First-principles data

HfWC2 (P6_3/mmc) by DFT-r2SCAN -> heat of formation -0.62 eV per atom
Cu2Ti5O11 (P-1) by DFT-r2SCAN -> volume 12.9 Å³ per atom
Mo3GaSi5 (C2), (201) facet by DFT-r2SCAN -> WF 4.49 eV
CaYSc2Si2S2 (Pmmn) by DFT-r2SCAN -> crystal density 3.53 g/cm3, energy above the convex hull of competing phases 9 meV atom⁻¹, cohesive energy Ec 5.31 eV per atom, density of states at the Fermi energy 0.35 per eV per atom
TiNb3Al8 (P4/mmm) by DFT-r2SCAN -> heat of formation -0.44 eV per atom
Na2Mg5HfTa4Ru4 (P4mm) by DFT-PBEsol -> volume 19.4 Å³ per atom
Ga6GeIO13F3 (Cm) by G0W0 with spin-orbit coupling -> calculated bandgap energy 2.42 eV
TmNb3MoS8 (P6_3/mmc), (0001) facet by DFT-r2SCAN (remark: 4f levels left out) -> VBM depth below vacuum 2.86 eV